- Ni7Mn3Th2 [P-62m]: r²SCAN calculated density 9.72 g/cm3, decomposition energy (negative if stable) 48 meV per atom, E_coh per atom 4.81 eV/atom, density of states at the Fermi level 0.59 per eV per atom
- InPtFeO5 [Cm]: r2SCAN+U calculated density 8.26 g/cm3, decomposition energy (negative if stable) 81 meV per atom
- MgPd5P4 [Pmm2]: r2SCAN+rVV10 calculated density 7.24 g/cm3, decomposition energy (negative if stable) 158 meV per atom, E_coh per atom 4.24 eV/atom, density of states at the Fermi level 0.40 per eV per atom
- ZnCu2V [Pmma]: r²SCAN calculated density 8.13 g/cm3, decomposition energy (negative if stable) 13 meV per atom, E_coh per atom 3.54 eV/atom, density of states at the Fermi level 0.40 per eV per atom
- MgSe [P4/nmm]: r²SCAN calculated density 3.45 g/cm3, decomposition energy (negative if stable) 147 meV per atom, E_coh per atom 3.44 eV/atom; vs experiment: MgSe (phase not stated): density 4.21 g/cm³, cohesive energy 662 kJ/mol (heats of formation)
- VFeCuO5 [Pnma]: r²SCAN calculated density 4.31 g/cm3, decomposition energy (negative if stable) 16 meV per atom, E_coh per atom 5.24 eV/atom
- Pd9Pb [Cmmm]: r²SCAN calculated density 12.33 g/cm3, decomposition energy (negative if stable) 18 meV per atom, E_coh per atom 4.08 eV/atom, density of states at the Fermi level 1.09 per eV per atom
- PtGa [P63/mmc]: r²SCAN calculated density 13.09 g/cm3, decomposition energy (negative if stable) 291 meV per atom, E_coh per atom 4.68 eV/atom, density of states at the Fermi level 0.34 per eV per atom
- MoV4S8 [Cm]: r²SCAN calculated density 4.14 g/cm3, decomposition energy (negative if stable) 66 meV per atom, E_coh per atom 4.80 eV/atom, density of states at the Fermi level 0.20 per eV per atom
- Ba2ZrMoO6 [P4/mmm]: r2SCAN+U calculated density 6.52 g/cm3, decomposition energy (negative if stable) 17 meV per atom, density of states at the Fermi level 0.08 per eV per atom
- TiSrTeO5 [Pc]: r²SCAN calculated density 5.32 g/cm3, decomposition energy (negative if stable) 54 meV per atom, E_coh per atom 5.39 eV/atom
- SnCdAg2Te4 [P-42m]: r²SCAN calculated density 5.85 g/cm3, decomposition energy (negative if stable) 8 meV per atom, E_coh per atom 2.65 eV/atom, density of states at the Fermi level 0.06 per eV per atom
- MgB12H10 [Imma]: r²SCAN calculated density 0.94 g/cm3, decomposition energy (negative if stable) -22 meV per atom, E_coh per atom 4.59 eV/atom
- VTaI6 [Fdd2]: r²SCAN calculated density 5.09 g/cm3, decomposition energy (negative if stable) 40 meV per atom, E_coh per atom 3.15 eV/atom
- CdRh4Fe3 [Im-3m]: r²SCAN calculated density 10.12 g/cm3, decomposition energy (negative if stable) 99 meV per atom, E_coh per atom 4.76 eV/atom, density of states at the Fermi level 0.31 per eV per atom
- NbSeF2 [Cmmm]: r2SCAN+rVV10 calculated density 5.71 g/cm3, decomposition energy (negative if stable) 26 meV per atom, E_coh per atom 5.22 eV/atom
- WMoN4 [P63/mmc]: r²SCAN calculated density 9.75 g/cm3, E_coh per atom 5.67 eV/atom, density of states at the Fermi level 0.13 per eV per atom
- GaMn2Si [C2/m]: r²SCAN calculated density 5.96 g/cm3, decomposition energy (negative if stable) 173 meV per atom, E_coh per atom 3.62 eV/atom, density of states at the Fermi level 0.51 per eV per atom
- TaFe2 [P63/mmc]: GGA-PBEsol calculated density 13.14 g/cm3, decomposition energy (negative if stable) -62 meV per atom, density of states at the Fermi level 0.90 per eV per atom
- Pd7B3 [P6_3mc]: r²SCAN calculated density 10.47 g/cm3, decomposition energy (negative if stable) 26 meV per atom, E_coh per atom 4.97 eV/atom, density of states at the Fermi level 0.35 per eV per atom
- Al12ScNi7Be2Na2O36 [Pm]: r²SCAN calculated density 4.32 g/cm3, decomposition energy (negative if stable) 48 meV per atom, E_coh per atom 5.61 eV/atom
- Mo3V2N6 [P6_3/mcm]: r²SCAN calculated density 7.11 g/cm3, E_coh per atom 5.85 eV/atom
- Ni2CoSe6 [Pbca]: r²SCAN calculated density 6.73 g/cm3, decomposition energy (negative if stable) 10 meV per atom, E_coh per atom 3.56 eV/atom, density of states at the Fermi level 0.19 per eV per atom
- K4(SeS)(CO3) [P3m1]: r²SCAN calculated density 2.32 g/cm3, decomposition energy (negative if stable) 25 meV per atom, E_coh per atom 4.07 eV/atom
- AgTlF4 [I4_1/a]: r²SCAN calculated density 7.64 g/cm3, decomposition energy (negative if stable) 26 meV per atom, E_coh per atom 3.13 eV/atom
- WIrAg2O6 [P2/m]: r²SCAN calculated density 8.27 g/cm3, decomposition energy (negative if stable) 62 meV per atom, E_coh per atom 5.00 eV/atom, density of states at the Fermi level 0.17 per eV per atom
- In7NiCo2 [I4/mmm]: r²SCAN calculated density 8.25 g/cm3, decomposition energy (negative if stable) 30 meV per atom, E_coh per atom 3.13 eV/atom, density of states at the Fermi level 0.34 per eV per atom
- Ca2GaC2N5 [Cm]: r²SCAN calculated density 3.01 g/cm3, decomposition energy (negative if stable) 56 meV per atom, E_coh per atom 5.51 eV/atom
- AlFeTi [Cmcm]: GGA-PBEsol calculated density 5.32 g/cm3, decomposition energy (negative if stable) 99 meV per atom, density of states at the Fermi level 0.93 per eV per atom
- SrO [P6_3/mmc]: r²SCAN calculated density 5.09 g/cm3, decomposition energy (negative if stable) 91 meV per atom, E_coh per atom 5.20 eV/atom; vs experiment: SrO (rock salt, Fm-3m): cohesive energy 239.8 kcal/mol; SrO (rock-salt, Fm-3m): density 5.1 g/cm³
- Ag2O3 [Fdd2], NM calculation: r²SCAN calculated density 7.00 g/cm3, E_coh per atom 2.90 eV/atom; vs experiment: Ag2O3 (Fdd2): density 7.084 g/cm³
- MnLa2SrO6 [C2]: r2SCAN+U calculated density 5.87 g/cm3, decomposition energy (negative if stable) 58 meV per atom